## the aqueous cleavage of the Si-O bond of Si(OSiH3)2Cl-OSiH3 (a cluster model of SiO2) by HF2⁻, 3 further explicit waters, etchant at 1 mol/L, associative path
ωB97M-V/C-PCM//B3LYP-D4 results
remark: this method missed its lab check
free energy of the pre-reaction complex with respect to the isolated reactants at 25 °C: 41.6 kJ mol⁻¹
Gibbs free energy change at 25 °C from the separated reactants to transition state 1 (Si-F bond-forming step): 39.7 kJ mol⁻¹
free-energy difference at 25 °C (first intermediate, an adduct, minus separated reactants): 13.2 kJ mol⁻¹
second-intermediate free energy referenced to the free reactants (adduct, 25 °C): 42.7 kJ mol⁻¹
ΔG‡ for Si-O bond cleavage via TS3 measured from the separated reactants at 25 °C: 58.6 kJ mol⁻¹
G(product complex) − G(separated reactants) at 25 °C: -4.7 kJ mol⁻¹

## hydroxylated m-HfO₂(1̄11) (2.3 terminal OH nm⁻², 2.3 bridging OH nm⁻²), reaction O-H* + Si2Cl6 → O-Si(SiCl3)Cl2* + HCl (first ligand exchange; SiCl3 = trichlorosilyl), surface supercell of 1.31 nm²
r2SCAN+rVV10 results
remark: not checked against measurements
energy of adsorption before reaction, with negative values for bound states: -1.65 eV
net reaction energy including product desorption, from separated reactants to separated products: -1.54 eV
reaction energy from separated reactants to adsorbed products, before desorption: -2.20 eV
desorption energy of the gaseous product: 0.65 eV

## (2×2)-O/Ru(0001) (0.25 ML, hcp hollow), Mo atom (in Cl3MoO; bonded to O and 3 Cl, and to O and Ru of the surface) of reacted MoOCl4 (split into Cl3MoO (on O and Ru) and Cl (on Ru)), adsorbate coverage of 0.99 per nm²
RPBE ΔSCF on r2SCAN+rVV10 geometries results
remark: its lab check passed, but had no case like this; its calibration, in a metal, may not carry over; other products may be lower; less sure for a transition metal in a compound
molybdenum 3d5/2 electron binding energy below the Fermi level after calibration against a single experimental peak: 229.21 eV

## the reaction Rh(chd)* + O* → Rh(cyclo[CH2CHCHCHCHCH])* + OH* on Rh(211), chd: 1,3-cyclohexadiene
RPBE//rev-vdW-DF2 results
activation energy relative to the separately adsorbed reactants: 1.08 eV

## O_i in a TaN(001)/a-SiO₂/TaN(001) stack with 4.0 extra O atoms/nm², at a depth of 3.3 Å into the electrode from interface 1, 8.0×10¹³ cm⁻²
r2SCAN results
remark: one site in one model
shortest bond length of the O atom, to Ta: 2.03 Å
Bader charge on O: -1.29 e

## a-HfO₂ film on a-InGaZn₄O₇, interface (2)
HSE06 results
remark: one small model of the interface; this method missed its lab check
VBO, E_VBM(a-InGaZn₄O₇) − E_VBM(a-HfO₂): 0.02 eV
conduction band offset, EC(a-HfO₂) − EC(a-InGaZn₄O₇): 3.06 eV

## gaseous Cp⁺, triplet, cation of: cyclopentadienyl radical
ωB97M-V//ωB97X-D3(BJ) results
remark: the singlet is spin-contaminated, so the true gap is probably about twice this
S–T gap E_singlet − E_triplet (without ZPVE): 0.13 eV

## amorphous In-Ga-Zn oxide (In:Ga:Zn = 1:1:4), O atom (bonded to 1 Ga and 2 Zn; 2.79 Å from the defect) at an O vacancy holding one H (charge -1; as H on metal; the missing O was bonded to 2 Ga and 1 Zn; nearest metals Ga at 1.8 Å, Zn at 1.9 Å, Ga at 2.7 Å, Ga at 3.1 Å and Ga at 3.4 Å)
r2SCAN results
remark: such values missed their lab check; a learned potential made the glass; it may ionize in a larger cell; metals trap two of the electrons, and in HSE06 such forms are almost never as stable as charge +1
electric quadrupole coupling constant C_Q of the O-17 nucleus: -3.99 MHz
electric-field-gradient (EFG) asymmetry η: 0.82

## amorphous SiO₂ with 4.1 OH/nm², reaction O-[C3H9Si]* + Ru(acac)3 → O-Ru(acac)2* + [C3H9Si]acac (Ru(acac)3 = tris(acetylacetonato)ruthenium) at a full inhibitor layer of (dimethylamino)trimethylsilane (bound by SiMe3(NMe2) + H* → SiC3H9* + C2H7N; 2.8 per nm²), less one molecule per cell,, lateral cell area 1.45 nm², under 10 Pa of gas
transition-state theory on r2SCAN+rVV10 results
remark: not checked against measurements; a higher saddle may lie on the way; crowded by its periodic images; one patch of a glass that a learned potential made; the slab has a lower form; with estimated vibrations
log10(r_net / s⁻¹) per site at 150 °C, competing reactions neglected: -37.0
log10(r_net / s⁻¹) per site at 250 °C, competing reactions neglected: -30.9
log10(r_net / s⁻¹) per site at 350 °C, competing reactions neglected: -26.7

## missing oxygen atom near the interface of o-HfO₂(100) on a-SiO₂, 0.3 Å into the orthorhombic HfO2 from interface 1, total charge +1, reaction: H in the O vacancy → the vacancy + H on a nearby anion
HSE06 results
remark: one path at one site in one model; not checked against measurements
forward barrier height: 1.25 eV
reverse activation energy: 0.78 eV
energy of the final state relative to the initial state: 0.47 eV

## 3C-CSi, Ag_C, q = +3, no scattering by free electrons or holes
r2SCAN + T-matrix and Boltzmann transport results
remark: this method missed its lab check on dopants that give free carriers; the defect's scattering is probably a little low
critical defect concentration for a 10% drop in κL at 300 K: 3.5e+18 cm^-3
critical defect concentration for a 50% drop in κL at 300 K: 5.1e+19 cm^-3

## rocksalt-structured GaN with 25% of its cation sites taken by Ca and 25% by Ti, 0 GPa, Ga₂₄Ca₁₂Ti₁₂N₄₈ quasirandom supercell, single configuration
r2SCAN results
remark: not checked against measurements
a-axis lattice constant: 4.472 Å

## gas-phase reaction Pt(acac)2 → Pt(CH3C(O)CHCO)(acac) + CH3, acac: acetylacetonate
a collision-limit estimate on r2SCAN-D4//PBE0-D3(BJ) with Lindemann falloff results
remark: not checked against measurements
log10 of the upper-bound first-order rate constant (s⁻¹) at 300 °C under 100 Pa of N₂: -6.4

## the gas-phase reaction Al(N(CH3)2)2(EtCp) → Al(cyclo[C(CHCH3)CHCHCHCH])(N(CH3)2) + HN(CH3)2
rev-vdW-DF2//PBE0-D3(BJ) results
remark: the same calculation in ωB97M-V missed its lab check on main-group barriers; the saddle lies below the separated products
single-step activation enthalpy at 298 K: 122.9 kJ mol⁻¹

## regular Al-O bond near the interface between a-Al₂O₃ and the bixbyite-structure In₂O₃(001) beneath it, 0.4 Å into the amorphous Al2O3 from interface 1, total charge 0, reaction: Al-O + H2O → Al-OH + H-O
r2SCAN results
remark: one path at one site in one model; the bonds that change differ from those named; not checked against measurements
EIS relative to neutral site + H₂O(g): 0.09 eV
energy of the transition state with respect to the neutral site plus free H₂O: 1.34 eV
energy of the reaction-path end point relative to the neutral site and H₂O at infinite separation: 0.40 eV

## clean copper (111) surface, ordered monolayer of the alcohol C18H38O (R-OH → RO* + ½ H2, R = octadecyl), surface density 4.55 molecules per nm², 1 in each cell
rev-vdW-DF2 results
remark: not checked against measurements
ΔE_rxn per molecule (vs uncoated surface + gas, negative if favourable): -1.68 eV
ΔE_rxn per unit area (vs uncoated surface + gas, negative if exothermic): -7.7 eV/nm²
bare-surface work function Φ0: 5.07 eV

## thermal ALD of TiSi2 on Si-terminated C49-TiSi2(021) (axes a < c < b) from TiBr4, then SiH4, then H2, doses: 10 Pa for 2 s then 100 Pa for 10 s then 100 Pa for 10 s, with 5 s purges
a mean-field microkinetic model on rev-vdW-DF2 (worse than guessing on published processes) results
remark: this model missed its lab check; some by-products' volatility is assumed; no growth of TiSi2; that may be false, as this functional puts deposition too far uphill
net Si growth per cycle at 200 °C: 0.070 atoms/nm²
net Ti growth per cycle at 200 °C: 0.035 atoms/nm²

## TiO₂ in the rutile structure with Hf occupying 5 of the Ti sites in 8 formula units, one quasi-random cell, stress-free, space group Imm2, the ideal rutile cell's axes a ≤ b, single domain at 0 K and fixed strain
LDA results
remark: the same calculation in r2SCAN+rVV10 missed its lab check; the cell is polar, so this may be a frozen ferroelectric's response; undoped rutile TiO2 comes out much too soft
⟨εs⟩: 43.4
static κ along the a axis: 40.7
static dielectric constant along b: 40.7
εc(0): 49.0

## gas-phase dissociative electron attachment e⁻ + PhCHO → Ph + HCO⁻, parent molecule: benzaldehyde
ωB97M-V//ωB97X-D3(BJ) results
remark: not checked against measurements
thermochemical threshold Eth(0 K): 3.87 eV

## In₂O₃ in the amorphous phase, O atom (bonded to 3 In; 3.82 Å from the defect) at interstitial H (charge -1; as a hydroxyl; nearest metals In at 2.6 Å, In at 2.7 Å, In at 3.0 Å, In at 3.1 Å and In at 3.2 Å)
r2SCAN results
remark: not checked against measurements; a learned potential made the glass; it may ionize in a larger cell; metals trap two of the electrons, and in HSE06 such forms are almost never as stable as charge +1; includes a lasting rearrangement of the glass; without the cell's charged background, about 0.2 eV higher per unit of positive charge; with the core hole its sign may differ
O 1s XPS binding energy shift (initial-state approximation) referenced to the mean of all O sites in the defect-free film: -0.19 eV
O 1s binding energy shift in the initial-state approximation, relative to the same atom without the defect: 0.36 eV

## SiF₄(a) → SiF₃(a) + F(a) on the W(110) facet
RPBE//rev-vdW-DF2 results
remark: DFT didn't follow the whole path; the reactant is unbound in this method, so this means little
activation energy (Ea) relative to the adsorbed reactant state: 0.57 eV

## gaseous MoOCl(OtBu)⁺, cation of: (tert-butoxo)chlorooxomolybdenum
ωB97M-V//ωB97X-D3(BJ) results
spin multiplicity of the ground state: 2

## rocksalt MgO, Cu_Mg, most stable geometry for each charge state
DD-r2SCAN results
remark: not checked against measurements
Ω_rel at q = 0: 0.4 Å3

## all-amorphous Al₂O₃-on-Si₃N₄ stack, N atom (bonded to 1 Si at 1.71 Å and 3 Al at 1.85 to 1.98 Å; 0.6 Å into the amorphous Al2O3 from the interface) in a stack
r2SCAN ΔSCF on HSE06 geometries results
remark: atoms' shifts narrowly missed their lab check; one small model of the interface; the band offset between the layers probably has the wrong sign
nitrogen 1s binding energy minus its average over the interior of the amorphous Si₃N₄ layer: -0.01 eV